{"formula": "La6SiP2Se3", "sg": "C2/m", "case": "neutral Si-on-Se antisite (site 1 of 2), 36-atom cell, from the pure elements", "xc": "PET-OMat-S (machine-learned potential)", "formation energy [eV]": 3.06}
{"formula": "BeCdGe2As4", "sg": "I-4", "case": "neutral Li interstitial, 32-atom cell, from the pure elements", "xc": "r²SCAN", "formation energy [eV]": -0.02}
{"formula": "BiSb5Se6Te3", "sg": "P1", "case": "neutral Te vacancy (next to 1 Bi and 5 Sb), vs. pure elements, 30 atoms/cell", "xc": "PET-MAD-S 1.6+D3(BJ) (machine-learned potential)", "formation energy [eV]": 1.61}
{"formula": "Ba3Cu2Fe2O5Se2", "sg": "I4/mmm", "case": "neutral Fe antisite on the Cu site, vs. pure elements, 28 atoms/cell", "xc": "PBEsol", "remark": "not the ground state", "formation energy [eV]": 0.60}
{"formula": "FeRh2Co", "sg": "I-4m2", "case": "neutral Rh vacancy (site 2 of 2), 32-atom cell, from the pure elements", "xc": "optPBE-vdW", "remark": "doubtful: it includes the strain energy of another functional's geometry", "formation energy [eV]": 1.39}
{"formula": "Pt5Ag6", "sg": "Cm", "case": "neutral Ag vacancy (site 1 of 6), 33-atom cell, Ag-rich", "xc": "HSE06", "remark": "doubtful: it includes the strain energy of another functional's geometry", "formation energy [eV]": 0.81}
{"formula": "CaMgLa2", "sg": "P4mm", "case": "neutral Ca antisite on the Mg site, vs. pure elements, 32 atoms/cell", "xc": "r²SCAN", "formation energy [eV]": 0.41}
{"formula": "MgTa2S4", "sg": "Imm2", "case": "neutral S vacancy (4-fold site), vs. pure elements, 35 atoms/cell", "xc": "r²SCAN+D3(BJ)", "formation energy [eV]": 4.01}
{"formula": "SrMgAlSn2", "sg": "I-4m2", "case": "neutral Sn interstitial, vs. pure elements, 45 atoms/cell", "xc": "r²SCAN", "formation energy [eV]": 1.88}
{"formula": "ZrAuGa", "sg": "P3m1", "case": "neutral Au-on-Zr antisite, 54-atom cell, from the pure elements", "xc": "r²SCAN", "formation energy [eV]": 2.57}
{"formula": "Ba8Sr6Ir", "sg": "R-3", "case": "neutral Sr vacancy, vs. pure elements, 30 atoms/cell", "xc": "HSE06", "remark": "doubtful: it includes the strain energy of another functional's geometry", "formation energy [eV]": 0.91}
{"formula": "Ti4AuInN2", "sg": "P-6m2", "case": "neutral N vacancy, vs. pure elements, 32 atoms/cell", "xc": "PET-OMat-S (machine-learned potential)", "formation energy [eV]": 4.39}
{"formula": "Zr4N", "sg": "Pm-3m", "case": "neutral N vacancy, 40-atom supercell, N-rich conditions", "xc": "vdW-DF-C09", "remark": "doubtful: it includes the strain energy of another functional's geometry", "formation energy [eV]": 4.84}
{"formula": "ordered InP0.5As0.5", "sg": "P3m1", "case": "neutral As vacancy (site 1 of 4), vs. pure elements, 48 atoms/cell", "xc": "r²SCAN+D3(BJ)-ATM", "remark": "doubtful", "formation energy [eV]": 2.84}
{"formula": "Ti3Te5", "sg": "P-1", "case": "neutral Ti vacancy (site 3 of 4), 32-atom supercell, Te-rich conditions", "xc": "PET-OMAD-S (machine-learned potential)", "formation energy [eV]": 0.48}
{"formula": "Ca3Au4Zn2In2", "sg": "P-3m1", "case": "neutral In antisite on the Zn site, vs. pure elements, 33 atoms/cell", "xc": "r²SCAN+SOC", "remark": "doubtful: it includes the strain energy of another functional's geometry", "formation energy [eV]": -0.32}
{"formula": "SrCa2Au", "sg": "P4/mmm", "case": "neutral Ca vacancy, vs. pure elements, 32 atoms/cell", "xc": "PET-MAD-S 1.6 (machine-learned potential)", "formation energy [eV]": 1.30}
{"formula": "Ni5Si3", "sg": "P6_3/mcm", "case": "neutral Ni vacancy (5-fold site), 32-atom supercell, Ni-rich conditions", "xc": "optB88-vdW", "remark": "doubtful: it includes the strain energy of another functional's geometry", "formation energy [eV]": 0.86}
{"formula": "ordered NbAs0.375P0.625", "sg": "Amm2", "case": "neutral P vacancy (site 1 of 4), vs. pure elements, 32 atoms/cell", "xc": "MACE-MPA-0+D3(BJ) (machine-learned potential)", "formation energy [eV]": 4.06}
{"formula": "TiHfCN", "sg": "P4/mmm", "case": "neutral C interstitial, vs. pure elements, 32 atoms/cell", "xc": "MACE-MPA-0 (machine-learned potential)", "remark": "doubtful", "formation energy [eV]": 3.77}
{"formula": "PtPd", "sg": "P-6m2", "case": "neutral Pt vacancy, 36-atom cell, Pt-rich", "xc": "PBEsol", "formation energy [eV]": 1.50}
{"formula": "RbAgBr3", "sg": "I4/m", "case": "neutral Ag vacancy (site 1 of 2), vs. pure elements, 30 atoms/cell", "xc": "r²SCAN", "formation energy [eV]": 1.72}
{"formula": "BeCdSe2", "sg": "P-4m2", "case": "neutral Be interstitial, vs. pure elements, 32 atoms/cell", "xc": "r²SCAN", "formation energy [eV]": 2.68}
{"formula": "Ba3FeO4", "sg": "R-3c", "case": "neutral O vacancy (next to 1 Fe), vs. pure elements, 32 atoms/cell", "xc": "HSE06", "formation energy [eV]": 5.48}
{"formula": "Mg5Ag6Al", "sg": "C2/m", "case": "neutral Al antisite on the Ag site (next to 6 Ag, 1 Al and 7 Mg), vs. pure elements, 24 atoms/cell", "xc": "LDA", "remark": "doubtful: it includes the strain energy of another functional's geometry", "formation energy [eV]": 0.73}
{"formula": "Au5Cu7", "sg": "C2/m", "case": "neutral Au vacancy (next to 2 Au and 10 Cu), 36-atom supercell, Au-rich conditions", "xc": "BEEF-vdW", "remark": "doubtful: it includes the strain energy of another functional's geometry", "formation energy [eV]": 0.54}
{"formula": "In2Ga2SSe3", "sg": "Pm", "case": "neutral Ga vacancy (next to 1 Ga, 2 S and 1 Se), vs. pure elements, 32 atoms/cell", "xc": "rVV10", "remark": "doubtful", "formation energy [eV]": 2.45}
{"formula": "Mg3Pt12Bi", "sg": "P4/mmm", "case": "neutral Mg vacancy (site 2 of 2), 32-atom cell, from the pure elements", "xc": "mBEEF", "remark": "doubtful: it includes the strain energy of another functional's geometry", "formation energy [eV]": 3.75}
{"formula": "Ca3Cu8Ga3", "sg": "P-1", "case": "neutral Cu-on-Ga antisite (4-fold site), 28-atom cell, from the pure elements", "xc": "PBEsol", "formation energy [eV]": 0.73}
{"formula": "La2Pd4Sb3As", "sg": "P-4m2", "case": "neutral La vacancy, vs. pure elements, 30 atoms/cell", "xc": "HSE06", "remark": "doubtful: it includes the strain energy of another functional's geometry", "formation energy [eV]": 4.81}
{"formula": "Si3GeSn2", "sg": "P3m1", "case": "neutral Si vacancy (site 6 of 6), 36-atom cell, from the pure elements", "xc": "LDA", "remark": "doubtful: it includes the strain energy of another functional's geometry", "formation energy [eV]": 1.87}
{"formula": "Co2Pt3Ni4", "sg": "C2/m", "case": "neutral Pt vacancy (next to 3 Co, 7 Ni and 2 Pt), vs. pure elements, 36 atoms/cell", "xc": "MACE-MPA-0 (machine-learned potential)", "formation energy [eV]": 1.90}